Calculated properties

At the r2SCAN+rVV10 level, CdSnSbP [Cc] shows a Pugh's ductility index (B/G) of 2.19, a vl of 4.03 km/s, a transverse acoustic velocity of 2.14 km/s, an average acoustic velocity of 2.39 km/s, a Debye characteristic temperature of 231 K and a κ_min of 0.49 W/(m·K).